Computed values

Within HISS, Na4Au2PBi (#38) is found to have a calculated smallest direct gap of 0.866 eV, a hole effective mass (harmonic mean over directions) of 0.418 m_0, an arithmetic mean of the Voigt and Reuss shear moduli of 14.34 GPa, a Young's modulus (Voigt–Reuss–Hill average) of 36.94 GPa, a Hill-averaged Poisson ratio of 0.288 and a polycrystalline P-wave velocity of 2.803 km/s.
LuNi3Cu2 (#191) was studied in r2SCAN meta-GGA, where its atomic volume equals 13.3 Å³ per atom.
GaAl2B2P5 (#160) was studied in r2SCAN meta-GGA, where its atomic volume equals 16.9 Å³ per atom.
YTiP2 (#166) was studied in PET-MAD-S 1.6 (machine-learned potential), where its arithmetic mean of the Voigt and Reuss shear moduli equals 64.31 GPa, its Young's modulus (Voigt–Reuss–Hill average) equals 159.6 GPa, its elastic stiffness constant C11 equals 183.8 GPa, its elastic stiffness constant C12 equals 50.92 GPa, its elastic stiffness constant C13 equals 73.48 GPa and its elastic stiffness constant C33 equals 161.3 GPa.
NiZrF6 (#225) (+1.5% (001) biaxial strain) was studied in PBEsol+U, where its magnetic moment per atom equals 0.25 Bohr magnetons per atom.
Within DD-RSH-CAM, FrCs3Br4 (#65) is found to have a calculated smallest direct gap of 7.456 eV.
Ti3C (#65) was studied in HSE06 hybrid DFT, where its heat of formation equals -0.50 eV per atom.
CsN3 (#166) was studied in DFT-LDA, where its heat of formation equals -0.36 eV per atom. When CsN3 (I4/mcm) is measured, the formation enthalpy is -2.4 kcal/mol (298 K).
Within DFT (PBEsol), TiHfB2 (#38) (remark: without LO-TO splitting) is found to have a highest optical phonon frequency at Γ of 706 1/cm.
Within r2SCAN meta-GGA, HgAl2SnBr4 (#12) is found to have a DOS near EF (about ±0.4 eV) of 0.155 states/eV per atom.
SrAl2O4 (#62) was studied in r2SCAN meta-GGA, where its lowest zone-center optical phonon frequency (negative if imaginary) equals 102.1 1/cm.
CuAgCd2Ga2Se6 (#1) was studied in r2SCAN meta-GGA, where its D_calc equals 5.561 g/cm3, its mean nearest-neighbour distance equals 2.457 Å, its unit-cell parameter a equals 7.153 Å, its lattice parameter b equals 7.162 Å, its lattice constant c equals 7.215 Å and its average bond length from Ag to its 4 closest atoms equals 2.617 Å.